First-principles data

## Nb3V3AlSn (R3)
DFT-PBEsol results
V/N: 15.9 Å³ per atom

## Sr2Ca2Pb2P2BiSb (Cm)
PET-OMAD-S (machine-learned potential) results
remark: without LO-TO splitting
highest phonon wavenumber at q = 0 (without LO–TO splitting): 250 cm⁻¹

## CdZn2O3 (Immm)
DFT-r2SCAN results
remark: without LO-TO splitting
highest phonon wavenumber at q = 0 (without LO–TO splitting): 473 cm⁻¹

## ordered CdS0.25Te0.75 (Amm2)
PET-OMAD-S (machine-learned potential) results
V/N: 31.7 Å³ per atom

## chalcopyrite BeGeN2, +1.6% biaxial strain in (100), no Poisson relaxation
DFT-PBEsol results
E(ε) − E(0): 6.083 meV/atom
mean biaxial stress (tension positive): 7.114 GPa

## Zr2CuAs4 (P-4m2), -0.75% biaxial strain in the (001) plane
MACE-MPA-0 (machine-learned potential) results
E(ε) − E(0): 1.218 meV/atom
mean biaxial stress (tension positive): -1.436 GPa

## β-cristobalite silica (I-42d), +1.2% [110]/[001] shear strain
DFT-r2SCAN results
mean nearest-neighbour (NN) spacing: 1.613 angstrom
shortest O–neighbor distance in the first coordination shell: 1.612 angstrom
longest O–neighbour distance in the first coordination sphere: 1.613 angstrom

## Cd4SnSe2Te3 (R3m)
DFT-r2SCAN results
lowest zone-centre optic mode frequency (negative when imaginary): 32.80 cm⁻¹